First-principles data

At the PET-OMat-S (machine-learned potential) level, monoclinic NiCo3GeSi3 (Pm, No. 6) (remark: doubtful: the cell and its end members may not have kept one structure) shows an alloy formation enthalpy from the Pm parent compounds Ni4GeSi3 and Co4GeSi3 of -7.523 meV atom⁻¹.